| compound | space group | case | functional | remark | result |
|---|---|---|---|---|---|
| tetragonal K2NaLiTe2 | #115 | - | DFT-HSE06 | - | computed widest gap near the Fermi level 3.037 eV; computed gap between filled and empty levels 3.037 eV |
| orthorhombic MgCd3Sn2O8 | #44 | In substitutional on Sn, 1 of 4 replaced | HISS | - | computed widest gap near the Fermi level 2.403 eV; computed gap between filled and empty levels 0.000 eV; net spin moment of the cell 1 μB; largest spin moment on one atom 0.238 μB |
| rhombohedral Ba2LaRuO6 | #148 | Br substitutional on O, 1 of 18 replaced | r2SCAN+D3(BJ) | not the ground state | computed widest gap near the Fermi level 0.765 eV; computed gap between filled and empty levels 0.000 eV |
| monoclinic In3P2As | #5 | neutral P on the In site (site 1 of 3), 36-site supercell | DFT-HSE06 | - | computed widest gap near the Fermi level 0.571 eV; computed gap between filled and empty levels 0.571 eV |
| NaH3PNO3 | P63 | Cd substituting for Na, 1 in 6 | DFT-r2SCAN | - | computed widest gap near the Fermi level 3.578 eV; computed gap between filled and empty levels 0.556 eV |
| trigonal GaGeO3 | #162 | - | DFT-HSE06 | - | computed widest gap near the Fermi level 3.895 eV; computed gap between filled and empty levels 3.895 eV |
| cubic TiMnRhSn | #216 | - | HISS | doubtful: a missing or small moment may come from starting with too little spin, or none | computed widest gap near the Fermi level 0.966 eV; computed gap between filled and empty levels 0.966 eV |
| Al8PAs5Sb2 | Pm | neutral As-on-Al antisite (site 2 of 8), 48-atom cell | RS-DDH | - | computed widest gap near the Fermi level 1.042 eV; computed gap between filled and empty levels 1.042 eV |